Simulation summary

crystal & case & theory & remark & result \\
\hline
SiO$_2$ (amorphous, densified) & one CO molecule, at the transition state in the bottleneck of one simulation cell, within a ring of 9 Si and 9 O, centered 2.03 Å from the nearest atom of the unperturbed glass, shortest contact C···O 2.32 Å & r2SCAN+rVV10 & the glass is a bond-switching model & harmonic wavenumber of the guest with the glass held still (highest mode) 2130 cm-1; harmonic wavenumber of the guest with the glass held still (2nd highest mode) 400 cm-1; harmonic wavenumber of the guest with the glass held still (3rd highest mode) 280 cm-1; harmonic wavenumber of the guest with the glass held still (4th highest mode) 210 cm-1; harmonic wavenumber of the guest with the glass held still (5th highest mode) 150 cm-1 \\
a-SiO$_2$ with OH:Si = 1:6 (Si$_{36}$O$_{75}$H$_6$ cell) & one CO2 molecule, guest at the saddle point, in the migration bottleneck of one glass model, centred 2.14 Å from the nearest atom before gas insertion, tightest contact O to H 1.83 Å & r2SCAN+rVV10 & the glass is a bond-switching model; a lower path may be missing & harmonic wavenumber of the guest with the glass held still (highest mode) 2420 cm-1; harmonic wavenumber of the guest with the glass held still (2nd highest mode) 1350 cm-1; harmonic wavenumber of the guest with the glass held still (3rd highest mode) 630 cm-1; harmonic wavenumber of the guest with the glass held still (4th highest mode) 620 cm-1; harmonic wavenumber of the guest with the glass held still (5th highest mode) 240 cm-1; harmonic wavenumber of the guest with the glass held still (6th highest mode) 200 cm-1 \\
amorphous SiOCN with 11 at.% H (Si$_{40}$O$_{40}$N$_{18}$C$_{10}$H$_{14}$ model) & one N2 molecule, at one cell's bottleneck, in a ring of 9 Si, 2 C, 4 N and 3 O atoms, centred 1.93 Å from the nearest atom of the undisturbed glass, closest contact N to H 2.42 Å, at the transition state & r2SCAN+rVV10 & the glass is a bond-switching model; for the intact gas, which may also react with the glass & harmonic wavenumber of the guest with the glass held still (highest mode) 2450 cm-1; harmonic wavenumber of the guest with the glass held still (2nd highest mode) 290 cm-1; harmonic wavenumber of the guest with the glass held still (3rd highest mode) 270 cm-1; harmonic wavenumber of the guest with the glass held still (4th highest mode) 200 cm-1; harmonic wavenumber of the guest with the glass held still (5th highest mode) 160 cm-1 \\
a-SiC:H (42 at.% H, Si$_{40}$C$_{44}$H$_{60}$) & one Xe atom, most favorable site in one cell, center to nearest glass atom 2.87 Å before insertion, shortest contact after insertion 2.90 Å for Xe–H, no thermal motion & r2SCAN+rVV10 & the glass is a bond-switching model & harmonic wavenumber of the guest with the glass held still (highest mode) 60 cm-1; harmonic wavenumber of the guest with the glass held still (2nd highest mode) 50 cm-1; harmonic wavenumber of the guest with the glass held still (3rd highest mode) 40 cm-1 \\
organosilica glass (SiCOH) with Si:CH3 = 3:2 (model composition Si$_{27}$C$_{18}$O$_{45}$H$_{54}$) & one Xe atom, most favorable site in one cell, center to nearest glass atom 2.93 Å before insertion, shortest contact after insertion 3.29 Å for Xe–H, no thermal motion & r2SCAN+rVV10 & the glass is a bond-switching model & harmonic wavenumber of the guest with the glass held still (highest mode) 70 cm-1; harmonic wavenumber of the guest with the glass held still (2nd highest mode) 50 cm-1; harmonic wavenumber of the guest with the glass held still (3rd highest mode) 30 cm-1 \\
B- and P-doped silica glass with B:P:Si = 3:2:14 (simulated as Si$_{28}$B$_6$P$_4$O$_{75}$) & one CH4 molecule, TS at the diffusion bottleneck of one supercell, ring containing 4 Si, 1 B, 2 P and 7 O, centred 1.94 Å from the nearest atom of the undistorted network, closest approach H···O 2.14 Å & r2SCAN+rVV10 & the glass is a bond-switching model & harmonic wavenumber of the guest with the glass held still (13th highest mode) 370 cm-1; harmonic wavenumber of the guest with the glass held still (14th highest mode) 300 cm-1 \\
amorphous HfSiO4 & one He atom, at one cell's bottleneck, in a ring of 2 Hf, 4 Si and 6 O atoms, centred 1.93 Å from the nearest atom of the undisturbed glass, closest contact He to O 2.18 Å, at the transition state & r2SCAN+rVV10 & a learned potential made the glass & harmonic wavenumber of the guest with the glass held still (highest mode) 590 cm-1; harmonic wavenumber of the guest with the glass held still (2nd highest mode) 260 cm-1 \\
amorphous SiOC (9 at.% C, no H, modeled as Si$_{42}$C$_{10}$O$_{64}$) & one CO2 molecule, guest at the saddle point, in the migration bottleneck of one glass model, centred 2.83 Å from the nearest atom before gas insertion, tightest contact C to O 2.84 Å & r2SCAN+rVV10 & the glass is a bond-switching model; for the intact gas, which may also react with the glass; one of the path's saddles is unconfirmed, so the barrier may be too low & harmonic wavenumber of the guest with the glass held still (7th highest mode) 80 cm-1; harmonic wavenumber of the guest with the glass held still (8th highest mode) 60 cm-1 \\
amorphous organosilicate dielectric (SiCOH) with a CH$_2$ bridge fraction of 0.25 (model composition Si$_{32}$C$_{16}$O$_{48}$H$_{32}$) & one He atom, most favorable site in one cell, center to nearest glass atom 2.57 Å before insertion, shortest contact after insertion 2.59 Å for He–H, no thermal motion & r2SCAN+rVV10 & the glass is a bond-switching model & harmonic wavenumber of the guest with the glass held still (highest mode) 140 cm-1; harmonic wavenumber of the guest with the glass held still (2nd highest mode) 80 cm-1 \\
amorphous sp²-bonded BN & one Ne atom, at one cell's lowest site, centred 3.01 Å from the nearest atom of the undisturbed glass, closest contact Ne to B 3.07 Å, at rest & r2SCAN+rVV10 & the glass is a bond-switching model; bonds of the glass change; counted from a lower form of the glass & harmonic wavenumber of the guest with the glass held still (highest mode) 90 cm-1; harmonic wavenumber of the guest with the glass held still (2nd highest mode) 60 cm-1; harmonic wavenumber of the guest with the glass held still (3rd highest mode) 40 cm-1 \\
amorphous SiBCN with 8 at.% H (Si$_{28}$B$_{24}$N$_{54}$C$_8$H$_{10}$ model) & one Ne atom, at one cell's bottleneck, in a ring of 3 Si, 4 B, 1 C and 6 N atoms, centred 1.41 Å from the nearest atom of the undisturbed glass, closest contact Ne to H 1.88 Å, at the transition state & r2SCAN+rVV10 & the glass is a bond-switching model & harmonic wavenumber of the guest with the glass held still (highest mode) 350 cm-1; harmonic wavenumber of the guest with the glass held still (2nd highest mode) 180 cm-1 \\
Si$_4$O$_5$N$_2$ (amorphous) & one H2O molecule, transition state at the bottleneck of one cell, in a ring of 8 Si, 4 N and 4 O atoms, centered 1.59 Å from the nearest atom of the unperturbed glass, shortest contact H–O 1.38 Å & r2SCAN+rVV10 & a learned potential made the glass; for the intact gas, which may also react with the glass & harmonic wavenumber of the guest with the glass held still (highest mode) 3410 cm-1; harmonic wavenumber of the guest with the glass held still (2nd highest mode) 2750 cm-1; harmonic wavenumber of the guest with the glass held still (3rd highest mode) 1660 cm-1; harmonic wavenumber of the guest with the glass held still (4th highest mode) 1180 cm-1; harmonic wavenumber of the guest with the glass held still (5th highest mode) 850 cm-1; harmonic wavenumber of the guest with the glass held still (6th highest mode) 730 cm-1 \\
H$_{12}$Si$_{108}$ model of a-Si:H with 10% H & one NH3 molecule, at one cell's bottleneck, in a ring of 10 Si atoms, centred 1.32 Å from the nearest atom of the undisturbed glass, closest contact H to H 1.62 Å, at the transition state & r2SCAN+rVV10 & a learned potential made the glass; for the intact gas, which may also react with the glass; a lower path may be missing & harmonic wavenumber of the guest with the glass held still (highest mode) 3470 cm-1; harmonic wavenumber of the guest with the glass held still (2nd highest mode) 3400 cm-1; harmonic wavenumber of the guest with the glass held still (3rd highest mode) 3290 cm-1; harmonic wavenumber of the guest with the glass held still (4th highest mode) 1560 cm-1; harmonic wavenumber of the guest with the glass held still (5th highest mode) 1530 cm-1; harmonic wavenumber of the guest with the glass held still (6th highest mode) 1110 cm-1 \\